Formula & Symmetry & System & Theory & Remark & Result \\
\hline
orthorhombic NiSi(0 0 1) & Pnma & 8.3 Å thin film & r²SCAN & - & density of states within about 0.2 eV of the Fermi energy 0.466 states/eV per atom \\
tetragonal EuMnCoAs2 & I-4m2 & - & GGA-PBEsol & doubtful & density of states within about 0.2 eV of the Fermi energy 0.871 states/eV per atom; spin polarization near the Fermi level 36.46 % \\
trigonal PdTe2(10-10) & P-3m1 & 14.0 Å thin film & r2SCAN+rVV10 & - & density of states within about 0.2 eV of the Fermi energy 0.312 states/eV per atom \\
rhombohedral CrZnTe2(11-20) & R-3m & 5.9 Å thin film & LDA & not the ground state & density of states within about 0.2 eV of the Fermi energy 0.550 states/eV per atom; spin polarization near the Fermi level 28.81 %; maximum site-projected spin moment 3.773 μ_B \\
low-temperature covellite (CuS) & - & (0 0 1) facet, 5.5 Å thin film & GGA-PBE & - & density of states within about 0.2 eV of the Fermi energy 0.649 states/eV per atom \\
rhombohedral Ni2Cu3(10-11) & R-3m & 4.3 Å thin film & r²SCAN & - & density of states within about 0.2 eV of the Fermi energy 1.035 states/eV per atom \\
FeNiB2 & Pmc21 & (010) surface, 7.8 Å film & r²SCAN & doubtful & density of states within about 0.2 eV of the Fermi energy 0.706 states/eV per atom \\
Cu & - & (001)-oriented slab, roughly 11 Å in thickness, outermost Cu sites occupied by Pd & GGA-PBE & - & density of states within about 0.2 eV of the Fermi energy 0.521 states/eV per atom \\
monoclinic SnPtSe4 & C2/m & - & GGA-PBEsol & - & density of states within about 0.2 eV of the Fermi energy 0.142 states/eV per atom \\
NaTl-type LiZn(1 1 1) & - & 10.5 Å thin film & GGA-PBEsol & doubtful & density of states within about 0.2 eV of the Fermi energy 0.333 states/eV per atom \\
orthorhombic ZrSn2(0 1 0) & Fddd & 12.1 Å thin film & r²SCAN & - & density of states within about 0.2 eV of the Fermi energy 0.492 states/eV per atom \\
HfZrC2 & R-3m & (10-10) surface, 4.7 Å film & GGA-PBEsol & - & density of states within about 0.2 eV of the Fermi energy 0.827 states/eV per atom \\
hexagonal close-packed Tc(0001) & - & 17.6 Å thin film & revPBE & - & density of states within about 0.2 eV of the Fermi energy 0.841 states/eV per atom \\
tetragonal KCoMnAs2(1 0 0) & I-4m2 & 7.6 Å thin film & r²SCAN & doubtful & density of states within about 0.2 eV of the Fermi energy 0.340 states/eV per atom; spin polarization near the Fermi level 31.39 %; maximum site-projected spin moment 3.473 μ_B \\
tetragonal Ta2Co(1 0 1) & I4/mcm & 5.8 Å thin film & GGA-PBE & - & density of states within about 0.2 eV of the Fermi energy 1.288 states/eV per atom \\
Zr4C3N & R-3m & - & GGA-PBE & - & density of states within about 0.2 eV of the Fermi energy 0.166 states/eV per atom \\